[r2SCAN] CsOsO3N (Pnma): energy above hull = 112 meV/atom, cohesive energy = 4.76 eV/atom, density = 5.16 g/cm³, formation energy with spin-orbit coupling = -1.073 eV/atom
[r2SCAN+rVV10] Ba2MnTe3 (Cmcm) (remark: elastically unstable): elastic constant (C44) = -2.2 GPa, elastic constant (C55) = 18.6 GPa, elastic constant (C66) = 22.9 GPa
[r2SCAN] K2SO3 (P-3m1): electron effective mass = 2.30 electron masses
[r2SCAN+rVV10] LiTl2PaS4 (P2/m): formation energy = -1.26 eV per atom
[r2SCAN+U+rVV10] CuCr(NH3)4O4 (C2/c): nearest neighbours (N–H) = 1.02 Å, nearest neighbours (Cr–O) = 1.64 Å, nearest neighbours (Cu–N) = 2.01 Å
[r2SCAN] Lu2W3O12 (Pbcn): formation energy = -2.83 eV per atom
[r2SCAN] half-Heusler TiPtGe (F-43m): bulk modulus = 167 GPa
[r2SCAN+rVV10] Tl5S2I (I4/mcm): mean Bader charge (Tl) = 0.51 e, mean Bader charge (S) = -0.99 e, mean Bader charge (I) = -0.57 e